First-principles data

With r²SCAN, we obtain for LaZn4Ga2 in Cmmm (at 5 GPa) a bulk modulus of 104 GPa.
Calculations on Bi2RuO6 in C2/m with SevenNet-0 (machine-learned potential) yield a mean atomic volume of 13.9 Å^3/atom.